Calculated properties

1. NbTaLiNaO<sub>6</sub> (space group R3), Na-site Pb (Pb<sub>Na</sub>), 1 in 4: DFT (PBE) unit cell dimension a 5.469 Å, unit-cell edge length c 13.91 Å, mean dopant–neighbour distance over the 6 closest atoms 2.589 Å, relative variation of the volume per atom 2.746 %
2. GeSi<sub>3</sub>C<sub>3</sub>Sn (space group Pmm2), neutral C vacancy (V<sub>C</sub>) (3-fold site), 32-atom cell, from the pure elements: PBE+D3(BJ) (remark: doubtful: it includes the strain energy of another functional's geometry) E<sub>f</sub> 1.90 eV
3. willemite-II silicon nitride, N-site C (C<sub>N</sub>), 1 in 16: SevenNet-0 (machine-learned potential) energy of substitution 3.32 eV
4. WNbS<sub>4</sub> (space group P-6m2), S-site N (N<sub>S</sub>) (next to 3 W), 1 in 16: PBE+D3(BJ) energy of substitution 1.90 eV
5. PdCoAs (space group Pnma), (010)-oriented surface, 3.7 Å film: DFT (PBE) D(E) averaged from about 0.2 eV below to about 0.2 eV above E<sub>F</sub> 0.912 states/eV per atom
6. BiSb<sub>3</sub>Se<sub>6</sub> (space group Cm), Sb-site Si (Si<sub>Sb</sub>) (site 1 of 3), 1 in 9: DFT (PBEsol) (remark: doubtful: it includes the strain energy of another functional's geometry) energy of substitution 0.64 eV
7. Cu<sub>2</sub>Co (space group I4/mmm), (100)-oriented surface, 6.1 Å film: DFT (PBE) computed VBM–CBM gap 0.00 eV
8. sodium selenate (space group Fddd), (010)-oriented surface, 10.4 Å film: DFT (PBE) conduction band minimum below the vacuum level 3.93 eV
9. PtK<sub>2</sub>C<sub>2</sub> (space group P-3m1), neutral Pt vacancy (V<sub>Pt</sub>), 30-atom cell, from the pure elements: DFT (PBE) (remark: doubtful: it includes the strain energy of another functional's geometry) E<sub>f</sub> 2.01 eV
10. zinc metastannate (space group R32), neutral O vacancy (V<sub>O</sub>) (site 1 of 2), 40-atom cell: DFT (PBEsol) average displacement of first-nearest-neighbor atoms away from the defect site 0.003 Å, greatest distance moved by any host atom 0.224 Å
11. titanium dioxide-B, (001)-oriented surface, 6.3 Å film: r2SCAN meta-GGA average distance from each atom to its closest neighbor 1.859 Å, film thickness t from the outermost nuclear positions 4.625 Å, shortest nearest-neighbor distance 1.797 Å
12. GaAlN2 (space group P4/mmm), (110) surface, 4.1 Å film: PBE+D3(BJ) ionization potential 4.42 eV